With Meep, on r2SCAN+U with the gap of HSE06, we obtain for NiSeO4·H2O (#15) an extinction ratio of the wire-grid polarizer at 193 nm of 10.2 dB and a wire grid polariser transmission at 193 nm of 54 %. Calculations on Li2Mn3(BO3)3 (#1) with Meep, on r2SCAN+U with the gap of HSE06 yield an extinction ratio of the wire-grid polarizer at 193 nm of 5.6 dB and a wire grid polariser transmission at 193 nm of 68 %. Calculations on double perovskite La2NiTiO6 with Meep, on r2SCAN+U with the gap of HSE06 yield an extinction ratio of the wire-grid polarizer at 193 nm of 35.4 dB and a wire grid polariser transmission at 193 nm of 24 %. With Meep, on r2SCAN+rVV10 with the gap of HSE06, we obtain for Cs2Th2S5 (#64) an extinction ratio of the wire-grid polarizer at 193 nm of 38.1 dB and a wire grid polariser transmission at 193 nm of 26 %. With Meep, on r2SCAN+rVV10, we obtain for L12 Zr3In an extinction ratio of the wire-grid polarizer at 193 nm of 26.1 dB and a wire grid polariser transmission at 193 nm of 28 %. Calculations on Sb2TeI (#166) with Meep, on r2SCAN+rVV10 yield an extinction ratio of the wire-grid polarizer at 193 nm of 5.2 dB and a wire grid polariser transmission at 193 nm of 18 %. Calculations on Nd5Co2O12 (#12) with Meep, on r2SCAN yield an extinction ratio of the wire-grid polarizer at 193 nm of 24.7 dB and a wire grid polariser transmission at 193 nm of 34 %.